* amorphous gallium zinc oxide with an atomic Ga:Zn ratio of 2:1, O atom (bonded to 2 Ga and 1 Zn; 2.45 Å from the defect) at an O vacancy with one H 3.0 Å away (charge -1; as H on metal; the missing O was bonded to 2 Ga and 2 Zn; the metals nearest to the vacant site are Ga at 1.1 Å, Ga at 1.7 Å, Zn at 2.5 Å, Ga at 3.2 Å and Zn at 3.4 Å): r2SCAN (remark: such values missed their lab check; a learned potential made the glass; metals trap two of the electrons; includes a lasting rearrangement of the glass) quadrupole coupling C_Q of ¹⁷O 4.96 MHz, field-gradient asymmetry η 0.41
* amorphous In-Ga oxide (In:Ga = 1:1), O atom (bonded to 3 Ga; 3.91 Å from the defect) at an O vacancy holding one H (charge +1; as H on metal; the missing O was bonded to 2 In and 2 Ga; nearest metals Ga at 2.1 Å, In at 2.2 Å, Ga at 2.4 Å, In at 2.9 Å and In at 3.4 Å): HSE06 on r2SCAN geometries (remark: such values missed their lab check; a learned potential made the glass; the structure isn't a minimum in HSE06) quadrupole coupling C_Q of ¹⁷O 4.96 MHz
* amorphous In-Ga oxide (In:Ga = 3:1), O atom (bonded to 2 In and 1 Ga at 1.86 to 2.19 Å), defect-free, quenched sample 5: LAK on r2SCAN geometries (remark: such values missed their lab check; a learned potential made the glass) quadrupole coupling C_Q of ¹⁷O 3.72 MHz
* amorphous indium zinc oxide with an atomic In:Zn ratio of 1:2, O atom (bonded to 1 In and 3 Zn; 3.54 Å from the defect) at interstitial H (charge -1; as a hydroxyl; nearest metals Zn at 2.5 Å, Zn at 2.7 Å, In at 2.8 Å, Zn at 2.8 Å and In at 3.1 Å): HSE06 on r2SCAN geometries (remark: such values missed their lab check; a learned potential made the glass; it may ionize in a larger cell; metals trap two of the electrons, and in HSE06 such forms are almost never as stable as charge +1; includes a lasting rearrangement of the glass) quadrupole coupling C_Q of ¹⁷O -1.67 MHz